DFT results

With r²SCAN, we obtain for barium on the hafnium site (Ba_Hf) in monoclinic HfO2 (net magnetization 1 μB (q = +1), 0 μB (q = 0)) (remark: from an extrapolated curve; such values missed their lab check) a relaxation energy (charge +1, from the geometry of charge 0) of 0.72 eV and a Huang Rhys factor (charge +1, from the geometry of charge 0) of 21.
Calculations on Ga on Si's site next to Pt on Si's site in diamond cubic Si (Fd-3m) (net spin 0 μB at charge +1 and 1 μB at charge 0) with r²SCAN (remark: such values missed their lab check) yield a relaxation energy (charge +1, from the geometry of charge 0) of 0.11 eV, a Huang Rhys factor (charge +1, from the geometry of charge 0) of 7.8, an effective phonon energy (charge +1, along the +1/0 configuration coordinate) of 14 meV, a relaxation energy (charge 0, from the geometry of charge +1) of 0.08 eV, a Huang Rhys factor (charge 0, from the geometry of charge +1) of 6.1 and an effective phonon energy (charge 0, along the +1/0 configuration coordinate) of 14 meV.
Calculations on the arsenic-vacancy pair (As_Si–V_O) in quartz (SiO2) (P3_221, trigonal) (overall spin moment 0 μB when the defect charge is +1, 1 μB when it is 0, metastable arrangement when it is 0) with r²SCAN (remark: from an extrapolated curve; such values missed their lab check) yield a relaxation energy (charge 0, from the geometry of charge +1) of 3.20 eV.
With HSE06, we obtain for a nitrogen-on-silicon antisite defect (N_Si) in β-Si3N4 (net magnetization 1 μB (q = -4), 0 μB (q = -5)) (remark: one charge is never the lowest (negative U); the same atoms are lower as another defect; an unsure charge correction; such values missed their lab check) a relaxation energy (charge -4, from the geometry of charge -5) of 1.49 eV, a Huang Rhys factor (charge -4, from the geometry of charge -5) of 35, an effective phonon energy (charge -4, along the -4/-5 configuration coordinate) of 39 meV, a relaxation energy (charge -5, from the geometry of charge -4) of 1.35 eV, a Huang Rhys factor (charge -5, from the geometry of charge -4) of 28 and an effective phonon energy (charge -5, along the -4/-5 configuration coordinate) of 44 meV.